First-principles data

Task: estimate the transition-state theory on HSE06-D3(BJ)//r²SCAN+rVV10 result for the etch step (*Si)SiH2(OH) + HF(g) → *SiH + SiH2F(OH)(g) (HF breaking the last Si-Si back bond) on Si(111), with one H on each top Si atom (1.15 nm² cell) (remark: r2SCAN+rVV10 missed its lab check on barriers).
Answer: log10(rate/s⁻¹) per free site, from the gas at 1 Torr and 25 °C -17.7, log10(rate/s⁻¹) per free site, from the gas at 1 Torr and 250 °C -9.1, log10(rate/s⁻¹) per free site, from the gas at 1 Torr and 600 °C -4.4, log10 of the surface reaction rate constant in s⁻¹ at 25 °C, from the adsorbed state -14.0, log10 of the surface reaction rate constant in s⁻¹ at 250 °C, from the adsorbed state -2.9 and log10 of the surface reaction rate constant in s⁻¹ at 600 °C, from the adsorbed state 3.0

Q: What does transition-state theory on HSE06-D3(BJ)//r²SCAN+rVV10 give for the reaction O-WCl4* + SiH4 → O-WHCl3* + SiH3Cl (ligand swap with a co-reactant; following O-H* + WCl5 → O-WCl4* + HCl; the grafted W is bonded to one O and one OH of the surface) on α-cristobalite SiO2(101) terminated by 4.9 non-geminal single silanol groups per nm² (in-plane supercell area 1.63 nm²) (remark: not checked against measurements)?
A: The log10(rate/s⁻¹) per free site from the gas at 1 Torr, 100 °C is -2.5, the log10(rate/s⁻¹) per free site from the gas at 1 Torr, 200 °C is -1.3, the log10(rate/s⁻¹) per free site from the gas at 1 Torr, 300 °C is -0.4, the log10(rate/s⁻¹) per free site from the gas at 1 Torr, 400 °C is 0.2, the log10 of the surface reaction rate constant in s⁻¹, starting from the adsorbed state, at 100 °C is 2.2 and the log10 of the surface reaction rate constant in s⁻¹, starting from the adsorbed state, at 200 °C is 4.3.